ordered InP0.5As0.5 (#9), neutral vacancy on the phosphorus sublattice (site 2 of 2), supercell size: 32 atoms
functional: r2SCAN
computed E_LUMO − E_HOMO: 0.000 eV

ordered MgZr0.5Ti0.5(1 1 0) (#99), d_slab = 6.3 Å
functional: SCAN+rVV10
remark: doubtful: it includes the strain energy of another functional's geometry
γ_surf: 1.5 J/m2

Ba2Au3Zn4Sn (#115), neutral vacancy on the zinc sublattice (site 3 of 3), supercell size: 30 atoms
functional: HSE06
N(E) within ~0.4 eV of E_F: 0.429 states/eV per atom

Bi5Sb7(0 1 0) (#8), d_slab = 13.2 Å
functional: HSE06
remark: doubtful: the cells may differ in a second way, such as a distortion that only some of them made, so their differences needn't come from the stated change
computed E_g^dir: 0.562 eV

La2NiCuGe2 (#187)
functional: MS1
remark: doubtful: it includes the strain energy of another functional's geometry
E_form: -0.7 eV per atom

TiSb4 (#65)
functional: PBEsol
B_0: 55 GPa

Mg14YMn (#187)
functional: r2SCAN
N(E) within ~0.4 eV of E_F: 0.481 states/eV per atom
spin polarization near E_F: -11.25 %
largest atomic spin magnetic moment: 4.188 μ_B

Sc2Te3(0 1 0) (#11), d_slab = 4.1 Å
functional: r2SCAN
EA: 4.3 eV